First-principles data

Nb atom inserted into amorphous TaB2, relaxed from the largest voids, mean over sites by PBEsol on r²SCAN geometries (remark: not checked against measurements; a learned potential made the glass) -> solution energy relative to bulk Nb -0.50 eV
a free-standing (-111) film of 6 cation layers cut from monoclinic (P21/c) ZrO2, bare, doped with 1 Mg for Zr and 1 O vacancy per 44 Å² cell, dopants in the middle layers by PBEsol on r²SCAN+rVV10 geometries (remark: not checked against measurements) -> ΔE_sol for host + rock-salt MgO → Mg-doped host + monoclinic ZrO2 1.879 eV per Mg, absolute difference in vacuum-level step between the doped and undoped films 0.13 eV
bare Ru(0001), C atom (bonded to O and 2 C, and to Ru of the surface; C-O 1.30 Å, C-C 1.46 to 1.49 Å, C-surface Ru 2.48 Å) of intact adsorbed Ru(acac)3, coverage 0.63 per nm² by r²SCAN ΔSCF on r²SCAN+rVV10 geometries (remark: not checked against measurements; partly dissociated, with a bond stretched by over 18%) -> shift in C 1s core ionisation energy (binding energy plus adsorbate-free surface work function) relative to carbon attached to 4 H in CH4 gas 0.19 eV, initial-state C 1s binding energy shift (vs. C bound to 4 H in gaseous CH4, work function of the adsorbate-free surface added) 4.60 eV, final-state (FS) term of the C 1s CLS (ref. C bound to 4 H in CH4 gas, adsorbate-free surface WF added) -4.41 eV
an interstitial O2 molecule in amorphous In-Ga-Zn oxide (In:Ga:Zn = 2:1:3), mean over sites beside voids by HSE06 (remark: a learned potential made the glass; not checked against measurements, and a related check on crystals missed) -> effective correlation energy U 0.12 eV
diamond cubic Si (Fd-3m), Se on Si's site next to Se on Si's site, in its lowest form at each charge by HSE06 -> Ω_rel at q = 0 8.6 Å^3, rate of change of formation energy with (001) in-plane biaxial tensile strain at charge 0 -66 meV/%, dE_f/dε for uniaxial stress ∥ [110] (ε > 0 in tension, q = 0, min. over orientations) -46 meV/%, strain derivative of the defect formation energy for uniaxial stress along [110] (tensile strain positive), charge state 0, maximum over defect orientations -16 meV/%
the reaction CH3CH(CH3)OH* → CH3CH(CH3)O* + H* on Mo(110) precovered with 2.7 CH2CHCH2 per nm², 1.12 nm² cell by harmonic transition-state theory on optB88-vdW//rev-vdW-DF2 (remark: the same calculation in rev-vdW-DF2 missed its lab check on clean surfaces' barriers; the barrier may be too high, as the path starts above the reactants' lowest state; may be too fast, as any rise to the separated fragments isn't counted) -> log10 of the rate constant of the forward reaction in s⁻¹ at 200 °C 9.5, log10 of the rate constant of the forward reaction in s⁻¹ at 300 °C 10.1, log10 of the rate constant of the forward reaction in s⁻¹ at 400 °C 10.6
a-GaZnO (Ga:Zn = 5:1), O atom (bonded to 2 Ga and 1 Zn; 3.17 Å from the defect) at interstitial H (charge +1; as a hydroxyl; nearest metals Ga at 2.4 Å, Ga at 2.5 Å, Ga at 2.5 Å, Zn at 3.0 Å and Ga at 3.1 Å) by HSE06 on r²SCAN geometries (remark: such values missed their lab check; a learned potential made the glass; the sign means little, as η is near 1) -> ¹⁷O NMR quadrupolar coupling parameter C_Q 4.74 MHz
interstitial O in amorphous In-Ga-Zn-O with an In:Ga:Zn atomic ratio of 4:1:1, mean over sites, Fermi level at the conduction band minimum, against ½O2 by HSE06 (relaxed in HSE06) (remark: a learned potential made the glass; not checked against measurements, and a related check on crystals missed) -> formation energy in charge state -1 0.36 eV, formation energy in charge state -2 -0.82 eV
reaction Cu(cod)* → Cu(cyclo[CH2CH2CHCHCH2CHCHCH])* + H* on Al/Cu-terminated η2-CuAl(001) (axes b < c < a), cod: 1,5-cyclooctadiene by harmonic transition-state theory on optB88-vdW//rev-vdW-DF2 (remark: the same calculation in rev-vdW-DF2 missed its lab check on barriers; the barrier may be too low, as DFT didn't follow the whole path) -> log10 of the rate constant of the forward reaction in s⁻¹ at 200 °C 3.7, log10 of the rate constant of the forward reaction in s⁻¹ at 300 °C 5.4, log10 of the rate constant of the forward reaction in s⁻¹ at 400 °C 6.6, log10 kb (s⁻¹ per site, unit coverages) at 300 °C 6.1
cleavage of NH2* into NH* and H* on Rh(211) with 9.4 NH per nm² preadsorbed, 1.07 nm² cell by r²SCAN+rVV10//rev-vdW-DF2 (remark: the same calculation in rev-vdW-DF2 missed its lab check on clean surfaces' barriers; the slab's lower magnetic state isn't used) -> transition-state energy relative to the adsorbed reactant 1.91 eV, Ea of the reverse step, with the products adsorbed apart as the reference 1.05 eV, change in transition-state energy from the clean surface, with both energies relative to the gas 1.43 eV
gaseous Ti(NHMe)(NMe2)2, name: bis(dimethylamido)(methylamido)titanium by ωB97M-V//ωB97X-D3(BJ) (remark: not checked against measurements; the ion is at best metastable; a ground state's spin is unsure) -> adiabatic electron affinity EA_ad -0.04 eV
protolysis reaction RhCl3(g) + (CH3)3CNH2(g) → Rh((CH3)3CNH)Cl2(g) + HCl(g) by r²SCAN-D4//ωB97X-D3(BJ) (remark: the same calculation in ωB97M-V missed its lab check on transition metals' reaction enthalpies; a ground state's spin is unsure) -> molar reaction enthalpy ΔrH at T = 298 K -38.8 kJ/mol
La in place of Hf at the 180° domain wall on (010) in polar orthorhombic (Pca21) Hf0.5Zr0.5O2, with the tetragonal pattern kept and the polar layers in register, cations ordered in planes that alternate along c, at -1% biaxial strain across the polar axis, charge -1, defect at (0, 0, 0) of the non-polar parent's cell, one defect per 53 Å² of wall by r²SCAN on r²SCAN+rVV10 geometries (remark: not checked against measurements; uncorrected for its images' field, which can attract the wall) -> absolute difference in defect energy between the two domains 0.001 eV
boron in place of an tungsten atom in amorphous Ta40W35Si25, mean over sites by r²SCAN (remark: not checked against measurements; a learned potential made the glass; only 2 sites gave a value) -> substitution energy with bulk B and bulk W as reference states 0.42 eV
Ir(111)-(2×2) with 0.25 ML of O in fcc sites, C atom (bonded to 2 H and 2 C) of intact adsorbed CpH, coverage 0.98 per nm² by PBEsol ΔSCF on r²SCAN+rVV10 geometries (remark: its lab check passed, but had no case like this; a bond of the surface opens) -> C 1s core-level binding energy relative to EF (calibrated against one experimental peak) 284.20 eV
amorphous indium gallium zinc oxide with an atomic ratio of In:Ga:Zn = 3:2:1, In atom (bonded to 5 O; to 6 O without the defect; 3.65 Å from the defect) at interstitial H (charge -1; as H on metal; nearest metals Ga at 1.7 Å, Ga at 1.9 Å, Ga at 2.8 Å, Ga at 2.9 Å and In at 3.3 Å) by LAK on r²SCAN geometries (remark: such values missed their lab check, which had only other elements; a learned potential made the glass; usually not the lowest form at this charge) -> ¹¹⁵In C_Q 202 MHz